{"compound": "molecular O2 interstitial defect in a-InGaZnO4", "system": "void-adjacent site where it sits as triplet O2 in charge state 0, neither O bonded to a metal", "method": "HSE06 (relaxed in HSE06)", "remark": "a learned potential made the glass; not checked against measurements, and a related check on crystals missed; one site in one model", "transition level below conduction band (0/-2) [eV]": 0.62, "transition level below conduction band (0/-1) [eV]": 1.08, "transition level below conduction band (-1/-2) [eV]": 0.16}
{"compound": "the reaction SiHN(C(CH3)(NCH3))(CH3)* → SiN(C(CH3)(NCH3))(CH3)* + H* on Ru/Si-terminated CsCl-type RuSi(110)", "method": "r2SCAN+rVV10//rev-vdW-DF2", "remark": "not checked against measurements", "reaction energy (each species adsorbed separately) [eV]": 0.35}
{"compound": "gas-phase ion-pair formation e⁻ + Ta(OEt)4 → Ta(OEt)3⁺ + OEt⁻ + e⁻", "method": "PBE0-D3(BJ)//ωB97X-D3(BJ)", "remark": "not checked against measurements", "thermochemical threshold energy at 0 K [eV]": 7.72}
{"compound": "gaseous Sn(SiH3)", "system": "name: (silyl)tin", "method": "ωB97M-V//ωB97X-D3(BJ)", "Sn 5p share of the extra electron's orbital in the relaxed anion [%]": 93, "H 1s share of the extra electron's orbital in the relaxed anion [%]": 4, "root-mean-square radius of the extra electron's orbital in the relaxed anion [Å]": 2.1}
{"compound": "CH2CHCH2* + O* → CH2CHCH* + OH* step on the (211) surface of Ir", "method": "rev-vdW-DF2", "remark": "not checked against measurements", "reaction energy (each species adsorbed separately) [eV]": 0.20}
{"compound": "silicon (Si)", "system": "Mo in an interstitial position, total spin moment of 1 μB in the +1 charge state and 0 μB in the 0 charge state", "method": "HISS", "remark": "this method missed its lab check", "transition level above valence band (+1/0) [eV]": 0.52, "transition level below conduction band (+1/0) [eV]": 0.90, "observed": "Si (Fd-3m): defect level above the valence band = 0.28 eV (for Mo, donor, interstitial), defect level above the valence band = 0.28 eV (single crystal, for Mo, single donor, interstitial Mo, average of several groups' results)"}
{"compound": "the reaction Al(N(CH3)2)(hfac)* → Al(N(CH3)2)* + hfac* on Al-terminated θ-CuAl2(001)", "system": "hfac: hexafluoroacetylacetonate", "method": "harmonic transition-state theory on rev-vdW-DF2", "remark": "this method missed its lab check on barriers; the surface itself rearranges; the barrier may be too low, as DFT didn't follow the whole path; the barrier may be far too high, as the path may not begin at the reactant's lowest pose", "log10 of the backward rate constant in s⁻¹ (300 °C, per site at unit coverages)": 6.7}
{"compound": "gaseous SiH2Br2", "system": "name: dibromosilane", "method": "CCSD(T)//ωB97X-D3(BJ)", "vertical ionization energy [eV]": 10.91, "adiabatic ionization energy [eV]": 10.41}
{"compound": "amorphous In-Ga-Zn oxide (In:Ga:Zn = 1:1:2)", "system": "O atom (neighbours Ga at 1.83 Å (which has 4 O), Zn at 2.16 Å (5 O), Zn at 2.18 Å (5 O), In at 2.19 Å (5 O); 3.35 Å from the defect) at an O vacancy (charge +2; the missing O was bonded to 2 In and 2 Zn; nearest metals Zn at 1.7 Å, In at 2.6 Å, Ga at 3.0 Å, Zn at 3.1 Å and Zn at 3.2 Å), 1 eV broadening, energy scale calibrated to ZnO's measured peak", "method": "LAK with a full core hole on r2SCAN geometries", "remark": "such values missed their lab check; a learned potential made the glass; includes a lasting rearrangement of the glass", "onset of the O K-edge absorption (where the cross-section reaches 0.25 Mb) [eV]": 531.70, "centroid of the O K-edge absorption (over 528 to 548 eV) [eV]": 538.26, "peak energy of the O K-edge absorption (1st of 3 peaks) [eV]": 534.7, "peak energy of the O K-edge absorption (2nd of 3 peaks) [eV]": 542.7, "peak energy of the O K-edge absorption (3rd of 3 peaks) [eV]": 544.9}
{"compound": "the gas-phase dissociative ionization e⁻ + AsH2(NMe2) → AsH2 + NMe2⁺ + 2 e⁻", "method": "ωB97M-V//ωB97X-D3(BJ)", "remark": "not checked against measurements; a ground state's spin is unsure; the ion is taken intact, though it has a lower isomer", "thermochemical threshold energy at 0 K [eV]": 11.07}
{"compound": "a-In–Ga–Zn–O with cation ratio In:Ga:Zn = 10:1:1", "system": "In atom (bonded to 6 O; 2.68 Å from the defect) at interstitial H (charge +1; as a hydroxyl; nearest metals Zn at 2.4 Å, In at 2.6 Å, Ga at 2.6 Å, In at 2.7 Å and In at 2.8 Å)", "method": "HSE06 on r2SCAN geometries", "remark": "such values missed their lab check, which had only other elements; a learned potential made the glass", "quadrupole coupling C_Q of ¹¹⁵In [MHz]": 167}
{"compound": "one Cu adatom on freestanding perfect 1H-MoS2 monolayer with the in-plane lattice expanded by 4% biaxially", "method": "r2SCAN+rVV10", "remark": "not checked against measurements", "barrier to pass through the sheet from where it lands [eV]": 2.60}